Simulation summary

1. the reaction WOI4* → WOI3* + I* on Si-terminated tetragonal WSi2(112): harmonic transition-state theory on rev-vdW-DF2 (remark: this method missed its lab check on barriers; the surface itself rearranges) log10 k_fwd (s⁻¹) at 200 °C 10.8, log10 k_fwd (s⁻¹) at 300 °C 11.1, log10 k_fwd (s⁻¹) at 400 °C 11.3, log10 kb (s⁻¹ per site, unit coverages) at 300 °C 1.9, log₁₀ of the surface reaction probability per collision from the gas phase at 300 °C 0.0
2. the reaction CH3CHC(O)CCHCHC* → CH3CC(O)CCHCHC* + H* on Ir(111): harmonic transition-state theory on optB88-vdW//rev-vdW-DF2 (remark: the same calculation in rev-vdW-DF2 missed its lab check on barriers) log10 k_fwd (s⁻¹) at 200 °C 8.6, log10 k_fwd (s⁻¹) at 300 °C 9.4, log10 k_fwd (s⁻¹) at 400 °C 10.1, log10 kb (s⁻¹ per site, unit coverages) at 300 °C 8.6
3. NiO(CH₂CHCH₂)* → Ni(CH₂CHCH₂)* + O* on Ni(111): harmonic transition-state theory on RPBE//rev-vdW-DF2 (remark: the saddle has no imaginary mode on a rigid slab) log10 k_fwd (s⁻¹) at 200 °C 8.6, log10 k_fwd (s⁻¹) at 300 °C 9.3, log10 k_fwd (s⁻¹) at 400 °C 9.8, log10 kb (s⁻¹ per site, unit coverages) at 300 °C 6.2
4. Al(C₂H₅)F(ads) → Al(C₂H₅)(ads) + F(ads) on Al-terminated γ-TiAl(110): harmonic transition-state theory on RPBE//rev-vdW-DF2 log10 k_fwd (s⁻¹) at 200 °C 9.8, log10 k_fwd (s⁻¹) at 300 °C 10.4, log10 k_fwd (s⁻¹) at 400 °C 10.8, log10 kb (s⁻¹ per site, unit coverages) at 300 °C 12.6
5. the reaction HCN* → CN* + H* on Mo/N-terminated β-Mo2N(001): harmonic transition-state theory on RPBE//rev-vdW-DF2 log10 k_fwd (s⁻¹) at 200 °C 10.8, log10 k_fwd (s⁻¹) at 300 °C 11.2, log10 k_fwd (s⁻¹) at 400 °C 11.5, log10 kb (s⁻¹ per site, unit coverages) at 300 °C 8.5, log₁₀ of the surface reaction probability per collision from the gas phase at 300 °C 0.0
6. CCHCH₂CCCH₂CH₂CO* → CCHCHCCCH₂CH₂CO* + H* on Ru(0001): harmonic transition-state theory on optB88-vdW//rev-vdW-DF2 (remark: the same calculation in rev-vdW-DF2 missed its lab check on barriers) log10 k_fwd (s⁻¹) at 200 °C 6.9, log10 k_fwd (s⁻¹) at 300 °C 8.1, log10 k_fwd (s⁻¹) at 400 °C 8.9, log10 kb (s⁻¹ per site, unit coverages) at 300 °C 6.1
7. elementary step NH₂* + O* → NH* + OH* on Rh(211): harmonic transition-state theory on rev-vdW-DF2 (remark: this method missed its lab check on barriers) log10 of the forward reaction rate per site in s⁻¹ at unit coverages and 200 °C 2.1, log10 of the forward reaction rate per site in s⁻¹ at unit coverages and 300 °C 3.8, log10 of the forward reaction rate per site in s⁻¹ at unit coverages and 400 °C 5.1, log10 kb (s⁻¹ per site, unit coverages) at 300 °C 4.5
8. the reaction CHNH2* → NH2* + CH* on Si-terminated hexagonal MoSi2(10-11): harmonic transition-state theory on rev-vdW-DF2 (remark: this method missed its lab check on barriers) log10 k_fwd (s⁻¹) at 200 °C 6.6, log10 k_fwd (s⁻¹) at 300 °C 7.8, log10 k_fwd (s⁻¹) at 400 °C 8.6, log10 kb (s⁻¹ per site, unit coverages) at 300 °C -2.7
9. the reaction CH3CH(CH3)NCHCHNC(CH3)CH3* → CH3CH(CH3)NCHCHNC(CH2)CH3* + H* on Al/Ni-terminated NiAl(110): harmonic transition-state theory on rev-vdW-DF2 (remark: this method missed its lab check on barriers) log10 k_fwd (s⁻¹) at 200 °C 5.1, log10 k_fwd (s⁻¹) at 300 °C 6.4, log10 k_fwd (s⁻¹) at 400 °C 7.4, log10 kb (s⁻¹ per site, unit coverages) at 300 °C 7.6
10. WOI₂* → WI₂* + O* on W(110): harmonic transition-state theory on RPBE//rev-vdW-DF2 (remark: further bonds break past the saddle) log10 k_fwd (s⁻¹) at 200 °C 5.0, log10 k_fwd (s⁻¹) at 300 °C 6.2, log10 k_fwd (s⁻¹) at 400 °C 7.1
11. the reaction Ta(CH3NCH2)(N(CH3)2)* → Ta(N(CH3)2)* + CH3NCH2* on N-terminated ε-TaN(10-11): harmonic transition-state theory on optB88-vdW//rev-vdW-DF2 (remark: the same calculation in rev-vdW-DF2 missed its lab check on barriers) log10 k_fwd (s⁻¹) at 200 °C 4.8, log10 k_fwd (s⁻¹) at 300 °C 6.3, log10 k_fwd (s⁻¹) at 400 °C 7.3, log10 kb (s⁻¹ per site, unit coverages) at 300 °C 5.4
12. the reaction AlHF* → AlH* + F* on Al/Co-terminated CoAl(110): harmonic transition-state theory on rev-vdW-DF2 (remark: this method missed its lab check on barriers) log10 k_fwd (s⁻¹) at 200 °C -3.5, log10 k_fwd (s⁻¹) at 300 °C -0.7, log10 k_fwd (s⁻¹) at 400 °C 1.3, log10 kb (s⁻¹ per site, unit coverages) at 300 °C 12.0
13. SiClF* → SiF* + Cl* on the Si-terminated TaSi₂(10-12) surface: harmonic transition-state theory on rev-vdW-DF2 (remark: this method missed its lab check on barriers; the saddle is mainly another motion than the bond's breaking) log10 k_fwd (s⁻¹) at 200 °C 8.8, log10 k_fwd (s⁻¹) at 300 °C 9.4, log10 k_fwd (s⁻¹) at 400 °C 9.7, log10 kb (s⁻¹ per site, unit coverages) at 300 °C 4.7
14. dissociation of SiI₂OC(CH₃)(CHC(CH₃)(O))* into acac* and SiI₂* on Si-terminated PtSi(011) (b < a < c setting), acac: acetylacetonate: harmonic transition-state theory on rev-vdW-DF2 (remark: this method missed its lab check on barriers; a much lower path may exist) log10 k_fwd (s⁻¹) at 200 °C -2.8, log10 k_fwd (s⁻¹) at 300 °C 0.2, log10 k_fwd (s⁻¹) at 400 °C 2.3, log10 kb (s⁻¹ per site, unit coverages) at 300 °C 4.8
15. bond scission in TiCl₂* yielding TiCl* + Cl* on Si-terminated TiSi(210) (axes chosen so that b < c < a): harmonic transition-state theory on r2SCAN+rVV10//rev-vdW-DF2 (remark: the same calculation in rev-vdW-DF2 missed its lab check on barriers) log10 k_fwd (s⁻¹) at 200 °C 2.6, log10 k_fwd (s⁻¹) at 300 °C 4.4, log10 k_fwd (s⁻¹) at 400 °C 5.7, log10 kb (s⁻¹ per site, unit coverages) at 300 °C 12.8
16. MoF₆* dissociation to MoF₅* + F* on Si/Mo(110) with 10.7 Si atoms/nm², periodic surface cell of 1.12 square nanometres: harmonic transition-state theory on optB88-vdW//rev-vdW-DF2 (remark: the same calculation in rev-vdW-DF2 missed its lab check on clean surfaces' barriers; the surface itself rearranges; only an estimate, as no saddle converged; may be too fast, as any rise to the separated fragments isn't counted; further bonds break past the saddle) log10 k_fwd (s⁻¹) at 200 °C 11.6, log10 k_fwd (s⁻¹) at 300 °C 11.8, log10 k_fwd (s⁻¹) at 400 °C 12.0, log₁₀ of the surface reaction probability per collision from the gas phase at 300 °C 0.0
17. SiH₂Cl₂* dissociation to SiHCl₂* and H* on N(CH₃)₂-precovered (3.7 nm⁻²), Si-terminated C54-TiSi₂(111), periodic surface cell of 1.36 square nanometres: harmonic transition-state theory on RPBE//rev-vdW-DF2 (remark: an adsorbed state may be short-lived; it may split as it lands; the layer rearranges into a higher form than its reference, and a lower one may exist; the reactant is unbound in this method, so this means little) log10 k_fwd (s⁻¹) at 200 °C -3.0, log10 k_fwd (s⁻¹) at 300 °C -0.5, log10 k_fwd (s⁻¹) at 400 °C 1.3
18. elementary step CH₃NH* → CH₃* + NH* on CoSi₂(110) with mixed Co/Si termination: harmonic transition-state theory on rev-vdW-DF2 (remark: this method missed its lab check on barriers) log10 k_fwd (s⁻¹) at 200 °C -8.4, log10 k_fwd (s⁻¹) at 300 °C -4.6, log10 k_fwd (s⁻¹) at 400 °C -1.9, log10 kb (s⁻¹ per site, unit coverages) at 300 °C -7.9
19. C₂H₂* → 2 CH* on Si-terminated Mo₅Si₃(110): harmonic transition-state theory on RPBE//rev-vdW-DF2 log10 k_fwd (s⁻¹) at 200 °C -3.3, log10 k_fwd (s⁻¹) at 300 °C -0.4, log10 k_fwd (s⁻¹) at 400 °C 1.7, log10 kb (s⁻¹ per site, unit coverages) at 300 °C 0.0, log₁₀ of the surface reaction probability per collision from the gas phase at 300 °C -0.4
20. reaction CuI* → Cu* + I* on Al-terminated θ-CuAl2(001) precovered with 10.9 Al per nm², periodic surface cell of 1.46 square nanometres: harmonic transition-state theory on RPBE//rev-vdW-DF2 (remark: an adsorbed state may be short-lived; it may split as it lands; the saddle has no imaginary mode on a rigid slab) log10 k_fwd (s⁻¹) at 200 °C 9.3, log10 k_fwd (s⁻¹) at 300 °C 9.8, log10 k_fwd (s⁻¹) at 400 °C 10.2
21. the reaction TiBr* → Ti* + Br* on Al-terminated Al3Ti(110): harmonic transition-state theory on r2SCAN+rVV10//rev-vdW-DF2 (remark: the same calculation in rev-vdW-DF2 missed its lab check on barriers; the program warned about an electronic state; the saddle has no imaginary mode on a rigid slab) log10 k_fwd (s⁻¹) at 200 °C -0.9, log10 k_fwd (s⁻¹) at 300 °C 1.4, log10 k_fwd (s⁻¹) at 400 °C 3.1
22. reaction Ti(N(CH3)2)2(NH3)* → Ti(N(CH3)2)2* + NH3* on N/Ti-terminated TiN(100): harmonic transition-state theory on optB88-vdW//rev-vdW-DF2 (remark: the same calculation in rev-vdW-DF2 missed its lab check on barriers) log10 k_fwd (s⁻¹) at 200 °C 6.9, log10 k_fwd (s⁻¹) at 300 °C 7.9, log10 k_fwd (s⁻¹) at 400 °C 8.6, log10 kb (s⁻¹ per site, unit coverages) at 300 °C 7.3
23. dissociation of adsorbed Al(CH₃CH(CH₂)CH₃)3F into adsorbed Al(CH₃CH(CH₂)CH₃)3 and F on Al-terminated RuAl(100): harmonic transition-state theory on r2SCAN+rVV10//rev-vdW-DF2 (remark: the same calculation in rev-vdW-DF2 missed its lab check on barriers; only an estimate, as no saddle converged) log10 k_fwd (s⁻¹) at 200 °C -7.1, log10 k_fwd (s⁻¹) at 300 °C -3.4, log10 k_fwd (s⁻¹) at 400 °C -0.8, log10 kb (s⁻¹ per site, unit coverages) at 300 °C 2.4
24. reaction CH₂NH₂* → CHNH₂* + H* on Ru/Si-terminated CsCl-type RuSi(110): harmonic transition-state theory on r2SCAN+rVV10//rev-vdW-DF2 (remark: the same calculation in rev-vdW-DF2 missed its lab check on barriers) log10 k_fwd (s⁻¹) at 200 °C 6.5, log10 k_fwd (s⁻¹) at 300 °C 7.5, log10 k_fwd (s⁻¹) at 400 °C 8.3, log10 kb (s⁻¹ per site, unit coverages) at 300 °C 8.0
25. AlBrI₃(a) → AlBrI₂(a) + I(a) on Al₃Sc(111)-Al/Sc: harmonic transition-state theory on r2SCAN+rVV10//rev-vdW-DF2 (remark: the same calculation in rev-vdW-DF2 missed its lab check on barriers) log10 k_fwd (s⁻¹) at 200 °C 9.8, log10 k_fwd (s⁻¹) at 300 °C 10.2, log10 k_fwd (s⁻¹) at 400 °C 10.6, log10 kb (s⁻¹ per site, unit coverages) at 300 °C 1.8
26. reaction Co(acac)* + H* → Co* + Hacac* on Co(0001), Hacac: acetylacetone (enol), acac: acetylacetonate: harmonic transition-state theory on optB88-vdW//rev-vdW-DF2 (remark: the same calculation in rev-vdW-DF2 missed its lab check on barriers; only an estimate, as no saddle converged) log10 of the forward reaction rate per site in s⁻¹ at unit coverages and 200 °C -2.4, log10 of the forward reaction rate per site in s⁻¹ at unit coverages and 300 °C 0.3, log10 of the forward reaction rate per site in s⁻¹ at unit coverages and 400 °C 2.2, log10 kb (s⁻¹ per site, unit coverages) at 300 °C 8.4
27. CHC(CF₃)O* → CHC(CF₂)O* + F* on Cu(111): harmonic transition-state theory on RPBE//rev-vdW-DF2 log10 k_fwd (s⁻¹) at 200 °C -1.3, log10 k_fwd (s⁻¹) at 300 °C 1.2, log10 k_fwd (s⁻¹) at 400 °C 2.9, log10 kb (s⁻¹ per site, unit coverages) at 300 °C 9.5
28. surface reaction SiHCH₃* → SiCH₃* + H* on the Si-terminated IrSi(011) surface (axes b < a < c): harmonic transition-state theory on optB88-vdW//rev-vdW-DF2 (remark: the same calculation in rev-vdW-DF2 missed its lab check on barriers; the saddle has no imaginary mode on a rigid slab) log10 k_fwd (s⁻¹) at 200 °C 7.4, log10 k_fwd (s⁻¹) at 300 °C 8.3, log10 k_fwd (s⁻¹) at 400 °C 9.0, log10 kb (s⁻¹ per site, unit coverages) at 300 °C 8.7
29. the reaction SiClN(C(CH3)(NCH(CH3)2))(CH(CH3)2)* → SiN(C(CH3)(NCH(CH3)2))(CH(CH3)2)* + Cl* on Co/Si-terminated CoSi(100): harmonic transition-state theory on rev-vdW-DF2 (remark: this method missed its lab check on barriers) log10 k_fwd (s⁻¹) at 200 °C 9.7, log10 k_fwd (s⁻¹) at 300 °C 10.3, log10 k_fwd (s⁻¹) at 400 °C 10.8, log10 kb (s⁻¹ per site, unit coverages) at 300 °C 11.4
30. Ta(CH₃CH(CH₂)CH₃)I4* + H* → TaI₄* + CH₃CH(CH₃)CH₃* on the Al-terminated Al₃Ta(110) surface: harmonic transition-state theory on r2SCAN+rVV10//rev-vdW-DF2 (remark: the same calculation in rev-vdW-DF2 missed its lab check on barriers) log10 of the forward reaction rate per site in s⁻¹ at unit coverages and 200 °C 7.4, log10 of the forward reaction rate per site in s⁻¹ at unit coverages and 300 °C 8.4, log10 of the forward reaction rate per site in s⁻¹ at unit coverages and 400 °C 9.1, log10 kb (s⁻¹ per site, unit coverages) at 300 °C -7.5
31. the reaction RhCl(PF3)2* + Si* → Rh(PF3)2* + SiCl* on Si-terminated MnP-type RhSi(011) (axes b < a < c): harmonic transition-state theory on rev-vdW-DF2 (remark: this method missed its lab check on barriers; a lower minimum lies just before the saddle) log10 of the forward reaction rate per site in s⁻¹ at unit coverages and 200 °C 9.0, log10 of the forward reaction rate per site in s⁻¹ at unit coverages and 300 °C 9.6, log10 of the forward reaction rate per site in s⁻¹ at unit coverages and 400 °C 10.1
32. elementary step CH₃CHCHN(CH₃)CH₃* → N(CH₃)₂* + CH₃CHCH* on NiSi(111) with mixed Ni/Si termination: harmonic transition-state theory on rev-vdW-DF2 (remark: this method missed its lab check on barriers) log10 k_fwd (s⁻¹) at 200 °C 5.3, log10 k_fwd (s⁻¹) at 300 °C 6.9, log10 k_fwd (s⁻¹) at 400 °C 7.9, log10 kb (s⁻¹ per site, unit coverages) at 300 °C -3.8, log₁₀ of the surface reaction probability per collision from the gas phase at 300 °C 0.0